DFT results

| formula | space group | case | method | remark | result |
|---|---|---|---|---|---|
| Co3WN4 | #121 | - | DFT (r2SCAN) | - | ΔE_f -0.11 eV atom⁻¹ |
| Sc2GaSi2 | #127 | point defect H_i | DFT (r2SCAN) | - | E_b of one added H atom -0.56 eV; ΔV_rel(H_i) 2.9 Å³; change in total cell magnetisation on addition of one hydrogen atom 0.00 μ_B |
| ScNi3B2 | #191 | - | DFT (r2SCAN) | - | net magnetic moment μ 0.00 μB/atom |
| PdS2(1 1 2) slab | #15 | - | r2SCAN+rVV10 | may be polar | surface energy σ 0.98 J m-2 |
| Zn2AlSiPSe4 | C222 | - | hybrid DFT (HSE06) | - | calculated minimum direct energy gap 2.69 eV; bandgap calculated with spin–orbit coupling (SOC) 2.59 eV |
| CuMnVO4 | #63 | - | DFT (r2SCAN) | - | net magnetic moment μ 0.00 μB/atom |
| YIr5 | #191 | - | DFT (r2SCAN) | - | net magnetic moment μ 0.00 μB/atom |
| La3Pd3Sb4 | #220 | - | r2SCAN+rVV10 | - | net magnetic moment μ 0.00 μB/atom |